Computed values

Au2In2SnSb [Amm2]
functional: r²SCAN
remark: doubtful
enthalpy of mixing ΔH_mix from the Amm2 end members AuInSn and AuInSb: 5.913 meV per atom